Calculated properties

Within HSE06 with spin–orbit coupling, conduction electrons in LaCuOS (lanthanum copper oxysulfide) (P4/nmm, No. 129) is found to have a peak thermoelectric power factor per relaxation time at 600 K for a thermopower magnitude of 100 μV/K or more of 13 ×10¹⁰ W/(m K² s).